Calculated properties

- GeSb2S2Te2 (R3m): DFT-LDA ΔEf -0.11 eV/atom
- ordered Hf0.25Zr0.75S2 (P-42m, no. 111): GGA-PBE ΔEf -1.34 eV/atom
- Au2AsPO8 (C2, no. 5): GGA-PBEsol (remark: doubtful: it includes the strain energy of another functional's geometry) ΔEf -0.98 eV/atom
- In2GaAs3 (Cm, no. 8), ordered, space group Cm: PET-OMat-S (machine-learned potential) ΔEf -0.25 eV/atom
- SnGe2Te3 (P3m1, no. 156): GGA-PBE ΔEf -0.15 eV/atom
- ordered In0.5Ga1.5O3 (Cm, no. 8): MACE-MPA-0 (machine-learned potential) ΔEf -1.85 eV/atom
- cinnabar (mercury sulfide) (P3_221, no. 154): GGA-PBE (remark: doubtful: it includes the strain energy of another functional's geometry) ΔEf -0.15 eV/atom; vs lab value: formation enthalpy = -58.24 kJ/mol (red, 298 K)
- Tl3TiF6 (Fm-3m, no. 225): SevenNet-l3i5 (machine-learned potential) ΔEf -2.44 eV/atom
- ordered Sn0.6Si0.4 (Cm, no. 8): SevenNet-0 (machine-learned potential) ΔEf 0.14 eV/atom
- ordered PtS0.5Se1.5 (P3m1, no. 156): optB88-vdW (remark: doubtful: it includes the strain energy of another functional's geometry) ΔEf -0.37 eV/atom
- Heusler TiRu2Al (Fm-3m, no. 225): MACE-MPA-0 (machine-learned potential) ΔEf -0.78 eV/atom
- GaAlAsSb (I2_12_12_1, no. 24): DFT-LDA ΔEf -0.28 eV/atom
- ScInGa2O6 (R3, no. 146): GGA-PBEsol ΔEf -2.24 eV/atom
- PbSi3C2Ge2 (P3m1, no. 156): GGA-PBE ΔEf 0.22 eV/atom
- LiAg2MnO3 (P4_2/mnm, no. 136): PBE+U ΔEf -1.19 eV/atom
- CaPbHf2O6 (P4/mmm): SevenNet-0+D3(BJ) (machine-learned potential) ΔEf -3.01 eV/atom
- HfZrN (Cmmm, no. 65): GGA-PBE ΔEf -1.26 eV/atom
- In2Ga2P3Sb (Amm2, no. 38): GGA-PBEsol ΔEf -0.18 eV/atom
- Hf3Si3P8 (Imm2, no. 44): PET-MAD-S 1.6 (machine-learned potential) ΔEf -0.41 eV/atom
- InBN2 (Pmm2, no. 25): LAK (remark: doubtful: it includes the strain energy of another functional's geometry) ΔEf -0.07 eV/atom
- BaIn2 (P4/nmm, no. 129): PET-OMAD-S (machine-learned potential) ΔEf -0.47 eV/atom
- ordered Cu3Sn0.5Ge0.5 (Pmm2, no. 25): GGA-PBE ΔEf 0.01 eV/atom
- FeNiSbCl (P3m1): PET-OMat-S (machine-learned potential) ΔEf 0.05 eV/atom
- Mn2PBr (Cm, no. 8): GGA-PBE ΔEf -0.34 eV/atom
- W3Ni (Pm-3m, no. 221): MACE-MPA-0 (machine-learned potential) ΔEf 0.14 eV/atom
- HfNb3Al2C2 (P3m1, no. 156): DFT-LDA (remark: doubtful: it includes the strain energy of another functional's geometry) ΔEf -0.64 eV/atom
- Fe2Te3O8 (C2/c): PBE+U ΔEf -1.57 eV/atom
- NiCuIn (P3m1): RPBE (remark: doubtful: it includes the strain energy of another functional's geometry) ΔEf 0.06 eV/atom
- RbKAs2F12 (P-1, no. 2): PET-MAD-S 1.6 (machine-learned potential) ΔEf -2.67 eV/atom
- Au2In3Sb (R3m, no. 160): GGA-PBE (remark: doubtful: it includes the strain energy of another functional's geometry) ΔEf -0.17 eV/atom
- Ru3Ge (Pm-3m, no. 221): GGA-PBEsol ΔEf 0.21 eV/atom
- TiC (P-6m2): TPSS (remark: doubtful: it includes the strain energy of another functional's geometry) ΔEf -0.31 eV/atom; vs lab value: TiC (Fm-3m): formation enthalpy = -184.5 kJ/mol, or -0.9561 eV/atom (298 K)